At the DFT-HSE06 level, monoclinic Sr2SiO3(CO3) in No. 4 shows a calculated VBM–CBM gap of 6.72 eV.

At the DFT-HSE06 level, tetragonal LiBS2O8 in No. 81 shows a calculated direct gap Eg^dir of 8.90 eV.

According to DFT-PBE, orthorhombic Cs2CdTe2 in No. 72 (without spin polarization) has a mass density of 4.42 g/cm3 and an E_coh of 2.32 eV/atom.

According to DFT-r2SCAN, tetragonal WMn2Co4Ga in No. 123 has a volume per atom of 12.2 A^3/atom.

At the DFT-r2SCAN level, monoclinic Li2Co3S4 in No. 15 shows a magnetization M of 0.00 μ_B/atom.

At the a fit to the RPA's screening (on r²SCAN's bands) level, NaMgAs in P4/nmm shows a range-separation parameter of the model dielectric function of 1.09 Å⁻¹.

At the r²SCAN+rVV10 level, cubic CuTi2S4 shows a magnetization M of 0.10 μ_B/atom.

According to DFT-r2SCAN, VMoCr2Ge in R3m has a mass density of 7.95 g/cm3, an E_coh of 4.35 eV/atom and a DOS(EF) of 0.052 per eV per atom.

According to DFT-PBE, orthorhombic Ta4ZnB4 in No. 71 has a ΔHf of -0.61 eV/atom.

At the DFT-PBE level, hexagonal Y2Os3Pt in No. 194 (without spin polarization) shows a mass density of 14.25 g/cm3, an E_coh of 7.00 eV/atom and a DOS(EF) of 0.63 per eV per atom.

At the DFT-PBE level, monoclinic (H3O)YF4 in No. 9 shows a ΔHf of -2.52 eV/atom.

According to DFT-r2SCAN, monoclinic TbIrPt2Ge4 in No. 12 has a mass density of 12.06 g/cm3, an E_hull (compound itself excluded from the hull) of 91 meV atom⁻¹ and a DOS(EF) of 0.40 per eV per atom.